Ni3Ga in Fm-3m / r2SCAN meta-GGA / mean carrier speed at the Fermi energy: 3.192 10⁵ m/s
monoclinic C4HN5 in P21/c, external pressure of 6 GPa / r2SCAN+D3(BJ)-ATM / calculated minimum direct band gap: 3.926 eV
Ti3Ru4Ni2Al3 in P-3m1, P-3m1 order with 33% unlike pairs / r2SCAN meta-GGA / average volume per atom: 13 Å³/atom
tetragonal Cs2HfBr5I in I4mm, biaxial ε_∥ = -2%, (110) plane / r2SCAN meta-GGA / average volume per atom: 38 Å³/atom
tetragonal V2Pd3 in I4/mmm, +3% uniaxial strain parallel to [110] / OFR2 / electronic density of states near the Fermi level (within about 0.2 eV): 1.017 states/eV per atom
orthorhombic CaCuP in Amm2 / HSE06 hybrid DFT / formation energy: -0.9 eV/atom
orthorhombic PdSiSe in Pca21 / PET-MAD-S 1.6 (machine-learned potential) / average volume per atom: 18 Å³/atom
orthorhombic Sr2CoAuIn4 in Amm2 / DFT (PBEsol) / average volume per atom: 24 Å³/atom
trigonal Ga2B2As3Sb in P3m1, biaxial ε_∥ = +2%, (10-10) plane / MS2 / electronic density of states near the Fermi level (within about 0.2 eV): 0.168 states/eV per atom
tetragonal Ti4MoIr3 in I4/mmm / DFT (PBEsol) / compression modulus: 237 GPa
hexagonal NbZrN2 in P-6m2 / DFT (PBEsol) (remark: doubtful) / mean carrier speed at the Fermi energy: 4.323 10⁵ m/s
tetragonal SnPtS4 in P-4m2 / r2SCAN meta-GGA / electron band mass: 0.59 m0
monoclinic HfTi2Si3 in C2 / r2SCAN meta-GGA / electronic density of states near the Fermi level (within about 0.4 eV): 0.394 states/eV per atom
trigonal Mo2SSe2Te in P3m1, biaxial ε_∥ = +1%, (0001) plane / evGW@r2SCAN / calculated band gap: 0.9 eV
monoclinic iron digermanide (FeGe2) in C2/m / DFT (PBEsol) / frequency of the lowest Γ-point optical mode (negative values denote imaginary frequencies): 113.8 cm-1
trigonal SrMoTeO6 in P312, using the SrMnTeO6 cell parameters / r2SCAN meta-GGA (remark: doubtful) / m_h* (harmonic average over directions): 3.062 m0